{"compound": "MoSi2", "space_group": "I4/mmm", "system": "dissolved Na, element-rich limits at μi = μi(pure element) or where a vacancy formation energy reaches zero, other compounds neglected", "method": "optB86b-vdW on r2SCAN geometries", "remark": "the same calculation in r2SCAN missed its lab check; may not be converged with the cell's size; this route is in doubt", "Q (V_Si mechanism, equilibrium, Mo-rich, from the most stable site) [eV]": 2.56, "Q (V_Si mechanism, equilibrium, Si-rich, from the most stable site) [eV]": 3.31}